First-principles data

Q: What does sX-LDA give for the (0 0 1) face of Cd1 F4 Rb2 (space group I4/mmm) (13.8 Å thick film) (remark: doubtful: it includes the strain energy of another functional's geometry)?
A: The specific surface energy is 0.26 J/m^2.

Task: estimate the DFT-HSE06 result for the (1 0 0) face of Pb7 S3 Se4 (space group C2/m) (8.6 Å thick film).
Answer: specific surface energy 0.36 J/m^2

Q: What does MACE-MPA-0 (machine-learned potential) give for the (1 1 0) face of B1 ZnO (6.0 Å thick film)?
A: The specific surface energy is 1.34 J/m^2.

Task: estimate the DFT-r2SCAN result for the (0 1 0) face of ordered Ge0.5Si0.5O2 (space group Pc) (7.1 Å thick film).
Answer: specific surface energy 1.67 J/m^2

Q: What does DFT-HSE06 give for the (11-20) face of Cu2 La1 Ni1 (space group R3m) (8.2 Å thick film) (remark: doubtful: it includes the strain energy of another functional's geometry)?
A: The specific surface energy is 1.19 J/m^2.

Q: What does DFT-PBEsol give for the (1 0 0) face of Nb1 Ni1 Si1 (space group P4/nmm) (8.8 Å thick film)?
A: The specific surface energy is 2.99 J/m^2.

Q: What does PBEsol+U give for the (1 0 1) face of tetragonal scheelite BiVO4 (14.0 Å thick film) (remark: doubtful: it includes the strain energy of another functional's geometry)?
A: The specific surface energy is 0.68 J/m^2.

Q: What does DFT-PBEsol give for the (1 0 0) face of Al3 As2 P1 (space group I-4m2) (4.0 Å thick film)?
A: The specific surface energy is 0.71 J/m^2.

Task: estimate the DFT-HSE06 result for the (0 0 1) face of O2 Sn1 (space group Pnma) (11.3 Å thick film).
Answer: specific surface energy 0.79 J/m^2

Task: estimate the DFT-HSE06 result for the (10-10) face of Al3 Sc3 Si2 Zn1 (space group P-62m) (11.6 Å thick film) (remark: doubtful: it includes the strain energy of another functional's geometry).
Answer: specific surface energy 1.32 J/m^2

Task: estimate the PET-MAD-S 1.6 (machine-learned potential) result for the (0 0 1) face of Ca3 N2 (space group C2/m) (15.1 Å thick film).
Answer: specific surface energy 1.67 J/m^2

Task: estimate the SevenNet-0 (machine-learned potential) result for the (0 1 0) face of As1 Bi1 Ru1 (space group P21/c) (6.4 Å thick film).
Answer: specific surface energy 0.74 J/m^2

Task: estimate the r2SCAN+SOC result for the (1 0 0) face of K2 La1 N4 Re1 (space group I-4) (6.1 Å thick film) (remark: doubtful: it includes the strain energy of another functional's geometry).
Answer: specific surface energy 0.19 J/m^2

Q: What does DFT-r2SCAN give for the (100) surface of Rb4IrO4 (space group I4/m) (8.2 Å film) (remark: not the ground state)?
A: The specific surface energy is 0.50 J/m^2.

Q: What does SevenNet-l3i5 (machine-learned potential) give for the (110) surface of thortveitite-type Sc2Ge2O7 (space group C2/m) (15.4 Å film)?
A: The specific surface energy is 0.81 J/m^2.

Task: estimate the r2SCAN+SOC result for the (0 0 1) face of Ag1 N1 O3 (space group P21212) (20.4 Å thick film).
Answer: specific surface energy 0.29 J/m^2